a-Ga-Zn-O (cation ratio Ga:Zn = 1:2), H atom (of a hydroxyl; nearest O at 0.971 and 2.26 Å; its O has Zn at 2.02 Å (which has 4 O), Zn at 2.05 Å (5 O)) at an O vacancy holding two H (charge +2; as one H on metal and a hydroxyl; the missing O was bonded to 1 Ga and 3 Zn; nearest metals Ga at 1.9 Å, Zn at 1.9 Å, Zn at 2.1 Å, Zn at 2.8 Å and Zn at 3.3 Å) by LAK on r2SCAN geometries (remark: such values missed their lab check, which had only other elements; a learned potential made the glass) → quadrupole coupling C_Q of ²H 0.287 MHz, field-gradient asymmetry η 0.01
an isolated pair of neutral La and Ta atoms, lowest electronic state found, head-on collision, by centre-of-mass energy by scalar-relativistic LDA (remark: not checked against measurements) → distance of closest approach (at 300 eV) 0.997 Å, distance of closest approach (at 1000 eV) 0.752 Å, distance of closest approach (at 3000 eV) 0.556 Å
amorphous In-Ga-Zn oxide (In:Ga:Zn = 3:1:1), O atom (bonded to 2 In and 1 Zn; 3.64 Å from the defect) at interstitial H (charge -1; as H on metal; nearest metals In at 1.8 Å, Zn at 1.9 Å, Ga at 2.7 Å, In at 2.9 Å and In at 3.3 Å) by HSE06 on r2SCAN geometries (remark: such values missed their lab check; a learned potential made the glass; usually not the lowest form at this charge) → quadrupole coupling C_Q of ¹⁷O 4.88 MHz
clean Cu(111), reaction [C4H9S]* + HfCp(NMe2)3 → NMe2* + [C4H9S]Hf(C5H5)(NMe2)2 (HfCp(NMe2)3 = (cyclopentadienyl)tris(dimethylamido)hafnium) at a full inhibitor layer of butanethiol (bound by BuSH → C4H9S* + ½ H2; 6.1 per nm²), 10 Pa gas pressure, 1.48 nm² cell by transition-state theory on rev-vdW-DF2//r2SCAN+rVV10 (remark: not checked against measurements; a structure isn't fully relaxed; a surface atom is drawn up, over an unknown barrier; an inhibitor lifts off the surface, over an unknown barrier; from a constrained structure, not a true saddle; with estimated vibrations) → log10 of the rate constant of the reaction from the adsorbed state in s⁻¹ (250 °C) -17.2
wurtzite aluminium nitride in P6$_{3}$mc, #186, zinc incorporated on the aluminum sublattice next to a hydrogen interstitial, ground-state configuration in each charge state by r2SCAN meta-GGA (remark: not checked against measurements) → lowest principal value of the elastic dipole (positive if it expands the crystal) (charge 0) 9.1 eV, middle principal value of the elastic dipole (positive if it expands the crystal) (charge 0) 9.1 eV, highest principal value of the elastic dipole (positive if it expands the crystal) (charge 0) 13.1 eV
gas-phase reaction TaO(NH2)3 → TaO(NH2)2 + NH2 by a collision-limit estimate on ωB97M-V//PBE0-D3(BJ) (remark: not checked against measurements; a structure keeps a stray imaginary mode) → log10 of an upper bound on the high-pressure rate constant in s⁻¹ (200 °C) -28.9, log10 of an upper bound on the high-pressure rate constant in s⁻¹ (300 °C) -20.8, log10 of an upper bound on the high-pressure rate constant in s⁻¹ (400 °C) -15.1
one adsorbed Mo atom at a step along the close-packed direction of Mo(110) with an alternating Mo–Sb edge by r2SCAN+rVV10 (remark: this method missed its lab check on metal adatoms; the slab's magnetism may be an artefact; the added element's arrangement is assumed; one such structure, met by chance) → adsorption energy from the free atom, once it has entered or rearranged the surface -5.701 eV
2H-tungsten(IV) selenide, ruthenium incorporated on the tungsten sublattice by DD-RSH-CAM → zero phonon line (electron capture at charge +1) 1.02 eV, relaxation energy (electron capture at charge +1) 0.17 eV, mean phonon energy (electron capture at charge +1) 17 meV, lower bound on the Huang Rhys factor (electron capture at charge +1) 9.7, classical barrier to nonradiative capture (electron capture at charge +1) 1.08 eV, emission peak if radiative (electron capture at charge +1) 0.85 eV